compound  symmetry  observed  functional  result
Ba₂PdTeO₆  Fm-3m  -  PBE  crystal density 6.92 g/cm3; decomposition energy ΔE_d (compound minus competing phases) 80 meV per atom; E_coh per atom 4.52 eV per atom; DOS at the Fermi level 0.30 per eV per atom
Cr₂B (chromium boride)  I4/mcm  density = 6.53 g/cm³ (CuAl2 type, theoretical (X-ray) density)  PBE  crystal density 6.77 g/cm3; decomposition energy ΔE_d (compound minus competing phases) -1 meV per atom; E_coh per atom 5.21 eV per atom; DOS at the Fermi level 0.88 per eV per atom
BaFe₂(PO₄)₂  P-1  -  r2SCAN  crystal density 4.56 g/cm3; decomposition energy ΔE_d (compound minus competing phases) -12 meV per atom; E_coh per atom 5.55 eV per atom
Ca₃SiN₃  R-3  -  r2SCAN  crystal density 2.94 g/cm3; decomposition energy ΔE_d (compound minus competing phases) 4 meV per atom; E_coh per atom 4.87 eV per atom
Ni₅O₆ (nickel oxide)  P4/mmm  -  r2SCAN  crystal density 6.29 g/cm3; decomposition energy ΔE_d (compound minus competing phases) 144 meV per atom; E_coh per atom 4.66 eV per atom; DOS at the Fermi level 0.46 per eV per atom
Ag₇O₆ (silver oxide)  R-3m  -  r2SCAN  crystal density 6.08 g/cm3; E_coh per atom 2.95 eV per atom; DOS at the Fermi level 0.23 per eV per atom
Sr₉FeO₁₀ (strontium iron oxide)  C2/m  -  r²SCAN+U  crystal density 4.93 g/cm3; decomposition energy ΔE_d (compound minus competing phases) 49 meV per atom
Ag2BaSnSe4  I222  density = 5.88 g/cm³ (orthorhombic, calculated from X-ray cell)  PBE  crystal density 5.55 g/cm3; decomposition energy ΔE_d (compound minus competing phases) -30 meV per atom; E_coh per atom 3.32 eV per atom